When GeBiSbS4 in R3m is calculated with SCAN (remark: doubtful: the gap is so narrow that the bands may be inverted), the hole mass (harmonic mean over directions) is 0.382 m_e. When ZrN (zirconium mononitride) in P6_3/mmc (-0.8% biaxial strain in the (0001) plane) is calculated with r2SCAN meta-GGA (remark: doubtful), the mean Fermi velocity is 4.732 10⁵ m/s. When Pd2Ge in P6_3/mmc is calculated with GGA-PBEsol, the density of states within about 0.2 eV of the Fermi level is 0.535 states/eV per atom. We ran rev-vdW-DF2 on TiZrTe4 in P2/m (remark: doubtful) and found that its density of states within about 0.2 eV of the Fermi level is 0.380 states/eV per atom. When MgCu3S4 in P4mm is calculated with GGA-PBE, the lattice constant a is 6.377 Å, the lattice constant c is 3.753 Å, the density is 3.734 g/cm³, the mean distance to the nearest neighbour is 2.348 Å, the shortest distance from S to its first shell of neighbours is 2.292 Å and the longest distance from S to its first shell of neighbours is 2.311 Å. When GeSi3O8 in Fmm2 is calculated with r2SCAN meta-GGA, the longest distance from Si to its first shell of neighbours is 1.613 Å. When In2GaP3 in I-4m2 is calculated with HSE06 hybrid DFT, the calculated band gap is 1.70 eV. When an ultrathin sheet of MoReSe4 (+1.6% uniaxial strain in its plane, at right angles to a shortest lattice vector) is calculated with SevenNet-0 (machine-learned potential), the energy relative to the unstrained cell is 1.179 meV/atom and the uniaxial stress, positive in tension is 0.744 N/m. We ran GGA-PBE on PrNi2Sb2 in I4/mmm (remark: not the ground state) and found that its magnetic moment is 0.47 μB per atom. We ran GGA-PBE on CdZnTe2 in P3m1 and found that its calculated band gap is 0.63 eV. When Cd4S2SeTe in Pm (at 1.5 GPa) is calculated with GGA-PBEsol, the lattice constant a is 6.954 Å, the lattice constant b is 4.248 Å, the lattice constant c is 7.342 Å, the density is 5.516 g/cm³, the mean distance to the nearest neighbour is 2.553 Å and the shortest distance from Te to its first shell of neighbours is 2.728 Å. We ran r2SCAN meta-GGA on SnZnSeTe in Pm (-3% biaxial strain in the (001) plane) and found that its longest distance from Zn to its first shell of neighbours is 2.569 Å.